Crystal, Symmetry, Case, Functional, Result
Y₃ZrO, "Pm3̄m, #221", -, OFR2, theoretical band gap Eg 0.00 eV
SC16 gallium arsenide, -, uniaxial [001] strain of +1%, SevenNet-l3i5 (machine-learned potential), strain energy per atom 0.503 meV per atom; uniaxial normal stress (compression negative) 0.738 GPa